Simulation summary

| Compound | System | Method | Result |
|---|---|---|---|
| vacancy-compensated Sr-doped ZrO₂ in the antipolar Pbca structure, 3.12% Sr on cation sites, 1.56% V_O on O sites | epitaxially strained to the (111) plane of the polar phase at +2% biaxial strain, in its own lowest-energy orientation, single Zr₃₁SrO₆₃ SQS | r2SCAN+rVV10 | mean Bader charge of Sr 1.61 e; mean Bader charge of Zr 2.69 e; mean Bader charge of O -1.35 e |
| polar orthorhombic (Pca21) HfO2 with Sr on 3.12% of the cation sites and compensating vacancies on 1.56% of the O sites | (001) film at +3% biaxial strain, one quasi-random Hf31SrO63 cell | r2SCAN+rVV10 | mean Bader charge of Sr 1.60 e; mean Bader charge of Hf 2.73 e; mean Bader charge of O -1.37 e |
| polar orthorhombic (Pca21) Hf0.5Zr0.5O2 with Sr on 3.12% of the cation sites and compensating vacancies on 1.56% of the O sites | (001) film at -3% biaxial strain, one quasi-random Zr16Hf15SrO63 cell | r2SCAN+rVV10 | mean Bader charge of Sr 1.58 e; mean Bader charge of Hf 2.72 e; mean Bader charge of Zr 2.68 e; mean Bader charge of O -1.35 e |